DFT results

DFT-PBEsol run on LaTaN2O in Ima2 finished: reciprocal of the direction-averaged inverse hole effective mass = 1.527 mₑ